* amorphous HfO2 on amorphous In3GaZn2O8, O vacancy with added F (charge +1; 0.6 Å into the amorphous In3GaZn2O8 from the interface; nearest its centre are F at 0.0 Å, Zn at 2.0 Å and Hf at 2.2 Å) in a stack: PBEsol on HSE06 geometries (remark: atoms' shifts narrowly missed their lab check; one small model of the interface; includes a wider rearrangement of the stack) initial-state Zn 2p binding-energy shift caused by the defect (one atom 2.0 Å from the defect's centre) 0.51 eV, initial-state Hf 4f binding-energy shift caused by the defect (one atom 2.2 Å from the defect's centre) 0.33 eV, initial-state Ga 2p binding-energy shift caused by the defect (one atom 2.2 Å from the defect's centre) 0.33 eV, initial-state O 1s binding-energy shift caused by the defect (one atom 2.6 Å from the defect's centre) 0.24 eV, initial-state O 1s binding-energy shift caused by the defect (one atom 2.8 Å from the defect's centre, the lower in value of 2 sorts there) 0.02 eV, initial-state O 1s binding-energy shift caused by the defect (one atom 2.8 Å from the defect's centre, the higher in value of 2 sorts there) 0.22 eV